Simulation summary

Calculations on Ag3Tl2BiO6 in C2/m with HSE06 hybrid DFT yield a min. Tl–1NN distance of 2.281 Å and a distance from thallium to the furthest atom in its first coordination sphere of 2.289 Å. With r2SCAN meta-GGA, we obtain for Tl2HSBr in P2_1/m, no. 11 a min. Tl–1NN distance of 3.092 Å and a distance from thallium to the furthest atom in its first coordination sphere of 3.697 Å.